Calculated properties

Task: estimate the WC result for LaAg<sub>2</sub>AlIn (space group P4/mmm).
Answer: computed band gap 0.0 eV

Q: What does r2SCAN+D3(BJ)-ATM give for the Ca<sub>2</sub>LaTaO<sub>6</sub> (010) surface (space group C2/m) (11.7 Å film)?
A: The computed band gap is 3.4 eV.

Task: estimate the r²SCAN result for a neutral missing W atom (site 1 of 3) in W<sub>3</sub>Mo<sub>5</sub>N<sub>4</sub> (space group Pmm2) (24-atom cell).
Answer: density of states within about 0.4 eV of the Fermi level 0.526 states/eV per atom

Task: estimate the GGA-PBEsol result for In<sub>3</sub>Al<sub>2</sub>GaSb<sub>6</sub> (space group P31m).
Answer: formation energy -0.1 eV/atom